tetragonal Li$_4$TaO$_4$ (I4/m)
functional: r²SCAN
E$_{form}$: -2.37 eV per atom